{"formula": "C5H14AsNO4", "sg": "P21, No. 4", "xc": "r²SCAN+rVV10", "electrons per atom (filled shells, C 2p)": 3.1, "band centre from the valence band top (filled shells, C 2p) [eV]": -3.61, "electrons per atom (filled shells, H 1s)": 0.6, "band centre from the valence band top (filled shells, H 1s) [eV]": -4.44, "electrons per atom (filled shells, As 4s)": 0.6, "band centre from the valence band top (filled shells, As 4s) [eV]": -8.42}
{"formula": "KSn(SO4)F", "sg": "P-1", "xc": "DFT (r2SCAN)", "electrons per atom (filled shells, K 3p)": 6.0, "band centre from the valence band top (filled shells, K 3p) [eV]": -11.85, "electrons per atom (filled shells, Sn 5s)": 1.7, "band centre from the valence band top (filled shells, Sn 5s) [eV]": -3.42, "electrons per atom (filled shells, Sn 5p)": 1.0, "band centre from the valence band top (filled shells, Sn 5p) [eV]": -3.95}
{"formula": "KCaH3", "sg": "Pnma, No. 62", "xc": "DFT (r2SCAN)", "electrons per atom (filled shells, K 3p)": 6.0, "band centre from the valence band top (filled shells, K 3p) [eV]": -12.41, "electrons per atom (filled shells, H 1s)": 1.6, "band centre from the valence band top (filled shells, H 1s) [eV]": -0.36}
{"formula": "Sr5Zn2Al", "sg": "I4/mcm, No. 140", "xc": "DFT (r2SCAN)", "electrons per atom (filled shells, Zn 3d)": 10, "band centre from the Fermi level (filled shells, Zn 3d) [eV]": -7.28, "electrons per atom (filled shells, Al 3p)": 3.7, "band centre from the Fermi level (filled shells, Al 3p) [eV]": -0.83}
{"formula": "K3AuGe4", "sg": "Pmmn, No. 59", "xc": "DFT (r2SCAN)", "electrons per atom (filled shells, Ge 4p)": 2.9, "band centre from the valence band top (filled shells, Ge 4p) [eV]": -2.13}
{"formula": "Zr3Ir2PdZnGa2", "sg": "Amm2", "xc": "DFT (r2SCAN)", "electrons per atom (filled shells, Zr 4d)": 3.0, "band centre from the Fermi level (filled shells, Zr 4d) [eV]": -2.64, "electrons per atom (filled shells, Ir 5d)": 8.0, "band centre from the Fermi level (filled shells, Ir 5d) [eV]": -3.17, "electrons per atom (filled shells, Pd 4d)": 9.3, "band centre from the Fermi level (filled shells, Pd 4d) [eV]": -3.71}
{"formula": "Ca2ZrTiSi2O10", "sg": "P-1, No. 2", "xc": "DFT (r2SCAN)", "electrons per atom (filled shells, Zr 4d)": 1.7, "band centre from the valence band top (filled shells, Zr 4d) [eV]": -2.99, "electrons per atom (filled shells, Ti 3d)": 1.9, "band centre from the valence band top (filled shells, Ti 3d) [eV]": -2.85, "electrons per atom (filled shells, Si 3p)": 0.9, "band centre from the valence band top (filled shells, Si 3p) [eV]": -3.92}
{"formula": "Ra4AcMn3O12", "sg": "R-3m, No. 166", "xc": "r²SCAN+U", "electrons per atom (filled shells, O 2p)": 5.1, "band centre from the Fermi level (filled shells, O 2p) [eV]": -1.93}